Within DFT (r2SCAN), CdGeLi₃P₃ [#9] is found to have a bulk modulus B of 49 GPa. CoMnSn [#63] was studied in DFT (r2SCAN), where its bulk modulus B equals 104 GPa.